{"compound": "Nb3Si", "space_group": "I-4", "method": "TM", "density of states within about 0.4 eV of the Fermi level [states/eV per atom]": 0.805}
{"compound": "InAlGa2Mn2", "space_group": "Pmm2", "system": "Pmm2 configuration, 100% heteroatomic pairs", "method": "r2SCAN", "density of states within about 0.4 eV of the Fermi level [states/eV per atom]": 0.478, "spin polarisation near the Fermi level [%]": -21.98, "largest spin moment on one atom [μB]": 2.777}
{"compound": "La8Pt2Se2TeS3", "space_group": "C2/m", "system": "-2.25% biaxial strain in the (100) plane", "method": "HSE06", "density of states within about 0.4 eV of the Fermi level [states/eV per atom]": 0.448, "energy relative to the unstrained cell [meV/atom]": 16.64, "mean in-plane stress, positive in tension [GPa]": -4.569}
{"compound": "Ba7Sc3N2", "space_group": "I4/mmm", "method": "PBEsol", "density of states within about 0.4 eV of the Fermi level [states/eV per atom]": 1.580}
{"compound": "Au2RuFeO8", "space_group": "I-4", "method": "r2SCAN", "density of states within about 0.4 eV of the Fermi level [states/eV per atom]": 0.319, "spin polarisation near the Fermi level [%]": 18.42, "largest spin moment on one atom [μB]": 1.302}
{"compound": "Pt3O4", "space_group": "Pm-3n", "system": "-1.5% uniaxial strain along [001]", "method": "LAK", "remark": "doubtful", "density of states within about 0.4 eV of the Fermi level [states/eV per atom]": 0.607}
{"compound": "Y2Ni8SiGe", "space_group": "Immm", "method": "MVS", "density of states within about 0.4 eV of the Fermi level [states/eV per atom]": 0.642}
{"compound": "Nb3Co2Rh", "space_group": "Cm", "system": "at 6 GPa", "method": "r2SCAN", "density of states within about 0.4 eV of the Fermi level [states/eV per atom]": 0.985}
{"compound": "PtIrFe6Ti8", "space_group": "I4/mmm", "method": "r2SCAN", "density of states within about 0.4 eV of the Fermi level [states/eV per atom]": 0.705, "shear modulus (Hill average) [GPa]": 85.01, "Young's modulus (Hill average) [GPa]": 224.6, "elastic constant C11 [GPa]": 308.7, "elastic constant C12 [GPa]": 146.5, "elastic constant C13 [GPa]": 168.4}
{"compound": "GaFeMnV", "space_group": "F-43m", "method": "PBEsol", "density of states within about 0.4 eV of the Fermi level [states/eV per atom]": 0.749, "spin polarisation near the Fermi level [%]": -57.46, "largest spin moment on one atom [μB]": 0.806}
{"compound": "Fe6Pt5Ni", "space_group": "Immm", "method": "PBEsol", "density of states within about 0.4 eV of the Fermi level [states/eV per atom]": 0.784, "spin polarisation near the Fermi level [%]": -27.40, "shear modulus (Hill average) [GPa]": 106.7, "Young's modulus (Hill average) [GPa]": 277.2, "largest spin moment on one atom [μB]": 2.855, "Poisson's ratio (Hill average)": 0.299}
{"compound": "Ti3W2Rh", "space_group": "I4/mmm", "system": "I4/mmm order with 67% unlike pairs", "method": "OFR2", "density of states within about 0.4 eV of the Fermi level [states/eV per atom]": 0.940}
{"compound": "Sb3InTe6", "space_group": "R3m", "method": "r²SCAN+D3(BJ)", "density of states within about 0.4 eV of the Fermi level [states/eV per atom]": 0.125}
{"compound": "Zn2Li2Sr3As4", "space_group": "P-3m1", "method": "PBEsol", "density of states within about 0.4 eV of the Fermi level [states/eV per atom]": 0.043}
{"compound": "WSeTe", "space_group": "P-1", "system": "C2/m site ordering", "method": "SOGGA11", "density of states within about 0.4 eV of the Fermi level [states/eV per atom]": 0.258}
{"compound": "InSbTe3", "space_group": "Cmm2", "method": "rev-vdW-DF2", "density of states within about 0.4 eV of the Fermi level [states/eV per atom]": 0.390, "energy relative to the Cmc21 order [meV/atom]": 20.64}